PBEsol run on perovskite BaTiO3 with 1 Mg for Ti and 2 Nb for Ti in 8 formula units, lowest arrangement found, stress-free, space group Cm, pseudocubic axes a ≤ b ≤ c (remark: not checked against measurements) finished: lattice parameter a = 4.015 angstrom, b lattice parameter = 4.026 angstrom, unit-cell edge length c = 4.026 angstrom, formula unit volume V_fu = 65.07 Å^3, mean angle subtended at a shared anion by adjacent octahedral cations = 174.2 °, largest departure of a unit-cell angle from 90° = 0.1 °